Al5Mo intermetallic (R-3c), oxygen–vacancy defect pair (O(i)–Vac(Al)), V_Al on the 18e site by RPBE (remark: not checked against measurements) → ΔEf relative to the most stable O site (Al-rich limit set by E_f = 0 for a native defect) 0.68 eV, ΔEf relative to the most stable O site (Mo-rich limit set by E_f = 0 for a native defect) 0.18 eV, relative formation energy of O (most stable site = 0) at chemical potentials midway between the two limits 0.43 eV